{"compound": "SrPtSn2", "space_group": "P2_1/m, monoclinic", "method": "r²SCAN", "mean atoms-in-molecules (AIM) basin volume for Sr [Å^3]": 20.3, "mean atoms-in-molecules (AIM) basin volume for Pt [Å^3]": 28.4, "mean atoms-in-molecules (AIM) basin volume for Sn [Å^3]": 28.2}
{"compound": "Gd2RhGa4Ge2", "space_group": "I4/mmm, tetragonal", "method": "r²SCAN", "mean atoms-in-molecules (AIM) basin volume for Gd [Å^3]": 18.6, "mean atoms-in-molecules (AIM) basin volume for Rh [Å^3]": 19.4, "mean atoms-in-molecules (AIM) basin volume for Ga [Å^3]": 16.1, "mean atoms-in-molecules (AIM) basin volume for Ge [Å^3]": 27.4}
{"compound": "Ba6RhSe2I3", "space_group": "C2/m, monoclinic", "method": "r²SCAN+rVV10", "mean atoms-in-molecules (AIM) basin volume for Ba [Å^3]": 30.4, "mean atoms-in-molecules (AIM) basin volume for Rh [Å^3]": 44.3, "mean atoms-in-molecules (AIM) basin volume for Se [Å^3]": 43.0, "mean atoms-in-molecules (AIM) basin volume for I [Å^3]": 53.4}
{"compound": "Ca6Fe2Sn7", "space_group": "C2/m", "method": "r²SCAN", "mean atoms-in-molecules (AIM) basin volume for Ca [Å^3]": 15.7, "mean atoms-in-molecules (AIM) basin volume for Fe [Å^3]": 17.8, "mean atoms-in-molecules (AIM) basin volume for Sn [Å^3]": 39.5}
{"compound": "CuAgAu4Zn2", "space_group": "R-3m, rhombohedral", "method": "r²SCAN", "mean atoms-in-molecules (AIM) basin volume for Cu [Å^3]": 11.0, "mean atoms-in-molecules (AIM) basin volume for Ag [Å^3]": 15.3, "mean atoms-in-molecules (AIM) basin volume for Au [Å^3]": 19.4, "mean atoms-in-molecules (AIM) basin volume for Zn [Å^3]": 11.4}
{"compound": "CaMoN2", "space_group": "P63/mmc", "method": "r²SCAN", "mean atoms-in-molecules (AIM) basin volume for Ca [Å^3]": 10.6, "mean atoms-in-molecules (AIM) basin volume for Mo [Å^3]": 11.4, "mean atoms-in-molecules (AIM) basin volume for N [Å^3]": 11.5}
{"compound": "Fr2LiCmI6", "space_group": "Fm-3m, cubic", "method": "r²SCAN+rVV10", "mean atoms-in-molecules (AIM) basin volume for Fr [Å^3]": 46.9, "mean atoms-in-molecules (AIM) basin volume for Li [Å^3]": 4.1, "average QTAIM atomic volume of Cm [Å^3]": 21.0, "mean atoms-in-molecules (AIM) basin volume for I [Å^3]": 51.8}
{"compound": "C14H18Br4GeN2", "space_group": "Cmce, orthorhombic", "method": "r²SCAN+rVV10", "mean atoms-in-molecules (AIM) basin volume for N [Å^3]": 12.4, "mean atoms-in-molecules (AIM) basin volume for H [Å^3]": 6.2, "mean atoms-in-molecules (AIM) basin volume for Ge [Å^3]": 9.9, "mean atoms-in-molecules (AIM) basin volume for C [Å^3]": 10.1, "mean atoms-in-molecules (AIM) basin volume for Br [Å^3]": 35.9}